We ran r2SCAN+rVV10 on the reaction [C5H15N2Si]* + Ru(tmm)(CO)3 → [C5H15N2Si]Ru(tmm)(CO)2* + CO (Ru(tmm)(CO)3 = tricarbonyl(trimethylenemethane)ruthenium) at a full inhibitor layer of tris(dimethylamino)(methyl)silane (bound by SiMe(NMe2)3 + H* → SiC5H15N2* + C2H7N; 0.7 per nm²) on methylated amorphous SiO2 (a model of SiOCH), with 2.8 Si-CH3 and 1.4 OH per nm² (1.45 nm² cell) (remark: an unconfirmed saddle; one patch of a glass that a learned potential made; the slab may have a lower form) and found that its reacting Ru-N distance at the transition state is 2.95 Å and its reacting Ru-C distance at the transition state is 2.73 Å.

When the reaction [C6H7N]* + Ru(tmm)(CO)3 → [C6H7N]Ru(tmm)(CO)2* + CO (Ru(tmm)(CO)3 = tricarbonyl(trimethylenemethane)ruthenium) at a full inhibitor layer of aniline (bound by aniline → aniline*; 1.8 per nm²) on pristine Pt(111) (1.67 nm² cell) is calculated with r2SCAN+rVV10 (remark: a spectator ligand has slipped on or left its metal; an unconfirmed saddle), the reacting Ru-N distance at the transition state is 2.40 Å and the reacting Ru-C distance at the transition state is 2.17 Å.

When the reaction [C4H12NSi]* + Ru(tmm)(CO)3 → [C4H12NSi]Ru(tmm)(CO)2* + CO (Ru(tmm)(CO)3 = tricarbonyl(trimethylenemethane)ruthenium) at a full inhibitor layer of bis(dimethylamino)dimethylsilane (bound by SiMe2(NMe2)2 + H* → SiC4H12N* + C2H7N; 3.1 per nm²), less one molecule per cell, on amorphous Ta2O5 surface with an OH density of 4.7 nm⁻² (1.27 nm² cell) is calculated with r2SCAN+rVV10 (remark: an unconfirmed saddle; one patch of a glass that a learned potential made; the slab has a lower form), the reacting Ru-N distance at the transition state is 2.90 Å and the reacting Ru-C distance at the transition state is 2.62 Å.

We ran r2SCAN+rVV10 on the reaction [C6H17N2Si]* + RuCp2 → C5H5* + [C6H17N2Si]Ru(C5H5)* (RuCp2 = bis(cyclopentadienyl)ruthenium) at a full inhibitor layer of bis(dimethylamino)dimethylsilane (bound by SiMe2(NMe2)2 → SiC6H17N2* + ½ H2; 1.9 per nm²) on bare Ru(0001) (1.57 nm² cell) (remark: an unconfirmed saddle) and found that its reacting Ru-N distance at the transition state is 3.43 Å, its minimum reacting Ru-C separation at the transition state among 6 is 2.17 Å and its longest reacting Ru–C distance at the TS (of 6) is 2.94 Å.

We ran r2SCAN+rVV10 on the reaction Ru(tmm)(CO)3 → Ru(tmm)(CO)2* + CO (Ru(tmm)(CO)3 = tricarbonyl(trimethylenemethane)ruthenium) at a full inhibitor layer of 1,2,4-triazole (bound by triazole + NH2* → C2H2N3* + NH3; 3.4 per nm²), less one molecule per cell, on amorphous Si3N4 film surface with NH2 and NH site densities of 4.3 and 4.3 nm⁻², respectively (1.16 nm² cell) (remark: one patch of a glass that a learned potential made; the slab has a lower form) and found that its reacting Ru-N distance at the transition state is 3.05 Å and its reacting Ru-C distance at the transition state is 3.11 Å.